Calculated properties

Calculations on GaN (wurtzite), Ca content 8.33% and Zr content 8.33% of cation sites ((0001) film at -2% biaxial strain, one quasi-random Ga40Ca4Zr4N48 cell, lowest unconstrained path found for polarization reversal in 48 formula units) with r2SCAN (remark: not checked against measurements) yield a ferroelectric switching energy barrier of 97.3 meV per formula unit.
With LDA, we obtain for GaN (wurtzite), Be content 4.17% and Ti content 4.17% of cation sites (stress-free, one quasi-random Ga44Be2Ti2N48 cell, uniform polarization reversal through the layered hexagonal structure) (remark: not checked against measurements) a ferroelectric switching energy barrier of 429.6 meV per formula unit, an E_reversed − E_initial (dopants fixed in place) of -0.9 meV per formula unit and a ½ΔP on switching, c-axis component of 136.9 μC/cm2.
With r2SCAN, we obtain for polar Pca2₁ Hf0.5Zr0.5O2 containing Ba on 6.25% of cation sites together with compensating O-site vacancies on 3.12% of O sites ((111) film at 0% biaxial strain, one quasi-random Hf15Zr15Ba2O62 cell, uniform polarization reversal with oxygen crossing the cation planes, through Pbcm) (remark: not checked against measurements) a ferroelectric switching energy barrier of 134.4 meV per formula unit, an E_reversed − E_initial (dopants fixed in place) of 0.2 meV per formula unit and a ½ΔP on switching, c-axis component of 61.8 μC/cm2.
With r²SCAN+rVV10, we obtain for AlN (wurtzite), Mg content 16.7% and Si content 16.7% of cation sites ((0001) film at -1% biaxial strain, one quasi-random Al32Mg8Si8N48 cell, uniform polarization reversal through the layered hexagonal structure) (remark: not checked against measurements) a ferroelectric switching energy barrier of 504.7 meV per formula unit, an E_reversed − E_initial (dopants fixed in place) of 0.9 meV per formula unit and a ½ΔP on switching, c-axis component of 139.2 μC/cm2.
With PBEsol, we obtain for wurtzite GaN with Sr on 4.17% of the cation sites and Ge on 4.17% of the cation sites (stress-free, one quasi-random Ga44Sr2Ge2N48 cell, lowest unconstrained path found for polarization reversal in 48 formula units) (remark: not checked against measurements) a ferroelectric switching energy barrier of 101.7 meV per formula unit.